Simulation summary

Calculations on La2Pd3InSi4 in P-4m2 with r2SCAN meta-GGA yield a density of states within about 0.4 eV of the Fermi level of 0.315 states/eV per atom.
With DFT-LDA, we obtain for the (11-20) surface of KZnP in P-6m2 (8.1 Å film) a surface energy of 0.81 J/m².
Calculations on Ca5Ir3O12 in P-62m with GGA-PBEsol yield a density of states within about 0.4 eV of the Fermi level of 0.517 states/eV per atom, a shear modulus (Hill average) of 69.21 GPa, a Young's modulus (Hill average) of 177.0 GPa, an elastic constant C11 of 204.5 GPa, an elastic constant C12 of 86.65 GPa and an elastic constant C13 of 68.41 GPa.
Calculations on MgNi<sub>3</sub>(0001) in P6<sub>3</sub>/mmc, no. 194 (8.2 Å film) with CHGNet 0.3.0 (machine-learned potential) yield a surface energy of 1.26 J/m².
With PET-OMat-S (machine-learned potential), we obtain for MgVO<sub>3</sub>(110) in Cmcm, no. 63 (9.3 Å film) a surface energy of 1.20 J/m².
With PET-OMat-S (machine-learned potential), we obtain for NbCo<sub>2</sub>Cu in Fm-3m, no. 225 a shear modulus (Hill average) of 54.14 GPa, a Young's modulus (Hill average) of 149.0 GPa, an elastic constant C11 of 220.4 GPa, an elastic constant C12 of 190.4 GPa, an elastic constant C44 of 118.1 GPa and a Poisson's ratio (Hill average) of 0.376.
With DFT-LDA, we obtain for the (100) surface of TaMo2B2 in P4/mbm (12.1 Å film) (remark: doubtful: it includes the strain energy of another functional's geometry) a surface energy of 3.36 J/m².
With GGA-PBEsol, we obtain for a neutral Ge vacancy (site 3 of 3) in Y2Pt3PdGe4 in P-4m2 (30-atom cell, from the pure elements) a formation energy of 2.33 eV.
With sX-LDA, we obtain for Bi<sub>3</sub>SbS<sub>6</sub> in Cmc2<sub>1</sub>, no. 36 a calculated band gap of 1.56 eV.
With HSE06 hybrid DFT, we obtain for the (100) surface of Pd8AgZn2 in C2/m (19.6 Å film) a density of states within about 0.2 eV of the Fermi level of 0.425 states/eV per atom.
Calculations on Ti<sub>3</sub>Ga<sub>2</sub>N(001) in P4<sub>1</sub>32, no. 213 (5.1 Å film) with r2SCAN meta-GGA yield a work function of 3.68 eV.
With HSE06 hybrid DFT, we obtain for Y<sub>4</sub>TaN<sub>5</sub>(110) in I4, no. 79 (21.1 Å film) (remark: doubtful: it includes the strain energy of another functional's geometry) a surface energy of 1.83 J/m².